Formula  System  Theory  Remark  Fermi level, counted upwards from the conduction band minimum, at which the ion takes two electrons and parts into a neutral O vacancy and a distant ion (charge +1) [eV]
one Cl atom replacing one O atom in a-InGaZnO4 at a reduced density of 5.24 g/cm³  at an O site originally bonded to Ga at 1.82 Å, In at 2.15 Å, In at 2.19 Å  DFT (r2SCAN)  a learned potential made the glass; not checked against measurements; one site in one model  0.52
substitutional chlorine impurity (Cl_O) in an amorphous oxide of In and Zn in the atomic ratio 1:2  at an O site originally bonded to Zn at 1.92 Å, Zn at 1.99 Å, Zn at 2.08 Å, In at 2.10 Å  HSE06 (relaxed in HSE06)  a learned potential made the glass; not checked against measurements; one site in one model  0.54
F on O's site in amorphous In-Ga-Zn oxide (In:Ga:Zn = 2:1:1)  at an O site originally bonded to Ga at 1.86 Å, Ga at 1.88 Å, Zn at 2.10 Å, In at 2.14 Å  HISS  a learned potential made the glass; not checked against measurements; one site in one model; includes a lasting rearrangement of the glass  0.39
a-InGaZnO (In:Ga:Zn = 2:3:1) with one O atom replaced by Cl  at an O site originally bonded to Ga at 1.94 Å, Ga at 2.06 Å, In at 2.23 Å, In at 2.37 Å  hybrid DFT (HSE06)  a learned potential made the glass; not checked against measurements; one site in one model  0.82
substitutional chlorine impurity (Cl_O) in an amorphous oxide of In and Zn in the atomic ratio 1:1  at an O site originally bonded to Zn at 1.95 Å, In at 2.05 Å, In at 2.11 Å  HSE06 (relaxed in HSE06)  a learned potential made the glass; not checked against measurements; one site in one model; includes a lasting rearrangement of the glass  0.77
F on O's site in amorphous In-Ga-Zn oxide (In:Ga:Zn = 3:1:2)  at an O site originally bonded to In at 2.03 Å, In at 2.05 Å, In at 2.08 Å  DFT (r2SCAN)  a learned potential made the glass; not checked against measurements; one site in one model  0.54
F on O's site in amorphous In-Ga oxide (In:Ga = 1:1)  at an O site originally bonded to Ga at 1.82 Å, In at 2.03 Å, Ga at 2.11 Å  HISS  a learned potential made the glass; not checked against measurements; one site in one model  0.17
a-InGaZnO (In:Ga:Zn = 4:2:3) with one O atom replaced by F  at an O site originally bonded to In at 2.07 Å, In at 2.10 Å, In at 2.17 Å  DD-PBE0  a learned potential made the glass; not checked against measurements; one site in one model  0.30
substitutional fluorine impurity (F_O) in an amorphous oxide of In and Ga in the atomic ratio 2:1  at an O site originally bonded to Ga at 1.84 Å, In at 2.11 Å, In at 2.20 Å  HISS  a learned potential made the glass; not checked against measurements; one site in one model  0.70
a-InGaZnO (In:Ga:Zn = 1:1:4) with one O atom replaced by F  mean over sites  DD-PBE0  a learned potential made the glass; not checked against measurements; the sites that gave a value needn't be typical  0.17
substitutional chlorine impurity (Cl_O) in an amorphous oxide of In and Ga in the atomic ratio 1:5  at an O site originally bonded to Ga at 1.89 Å, Ga at 1.93 Å, Ga at 2.06 Å, Ga at 2.28 Å  DD-PBE0  a learned potential made the glass; not checked against measurements; one site in one model; includes a lasting rearrangement of the glass; a lower form of another sort isn't counted  -0.32
a-InGaZnO (In:Ga:Zn = 2:1:3) with one O atom replaced by F  at an O site originally bonded to In at 2.05 Å, Zn at 2.16 Å, In at 2.28 Å, In at 2.29 Å  HISS  a learned potential made the glass; not checked against measurements; one site in one model  0.57
a-InGaZnO (In:Ga:Zn = 10:1:1) with one O atom replaced by F  at an O site originally bonded to In at 2.01 Å, In at 2.12 Å, In at 2.14 Å  DD-PBE0  a learned potential made the glass; not checked against measurements; one site in one model  0.28
a-InGaZnO (In:Ga:Zn = 2:1:2) with one O atom replaced by Cl  at an O site originally bonded to Zn at 1.88 Å, Ga at 2.07 Å, In at 2.16 Å, In at 2.34 Å  DFT (r2SCAN)  a learned potential made the glass; not checked against measurements; one site in one model; includes a lasting rearrangement of the glass  0.99
substitutional fluorine impurity (F_O) in an amorphous oxide of In and Zn in the atomic ratio 5:1  at an O site originally bonded to In at 2.06 Å, In at 2.13 Å, In at 2.24 Å  DD-PBE0  a learned potential made the glass; not checked against measurements; one site in one model  0.60
fluorine substituting for oxygen in amorphous In2O3  mean over sites  DD-PBE0  a learned potential made the glass; not checked against measurements; the sites that gave a value needn't be typical; some of the neutral vacancies are shallow in r2SCAN, and may ionise in a larger cell  0.64